First-principles data

Si(100)-(2×1):H with one H per dimer atom versus amorphous SiO2 with 4.1 OH nm⁻², initial uptake of TiI4 with no inhibitor, P_prec = 10 Pa by transition-state theory on HSE06-D3(BJ)//r²SCAN+rVV10 (no better than guessing on published processes) (remark: r2SCAN+rVV10 missed its lab check on sticking probabilities; first steps on ideal surfaces, not a film's selectivity; one patch of a glass that a learned potential made; the limits are for a further step that takes 1 s or no time; the slab has a lower form; this approach missed its lab check on selectivity; uptake on SiO2 may be too low) → lower-bound log10 uptake selectivity (rate on H-terminated Si over rate on SiO2) at 250 °C -11.3, lower-bound log10 uptake selectivity (rate on H-terminated Si over rate on SiO2) at 400 °C -8.9, lower-bound log10 uptake selectivity (rate on H-terminated Si over rate on SiO2) at 550 °C -7.1, upper bound of log₁₀ of the uptake rate on hydrogen-terminated silicon relative to SiO2 at 250 °C -6.2, upper bound of log₁₀ of the uptake rate on hydrogen-terminated silicon relative to SiO2 at 400 °C -4.9, upper bound of log₁₀ of the uptake rate on hydrogen-terminated silicon relative to SiO2 at 550 °C -3.8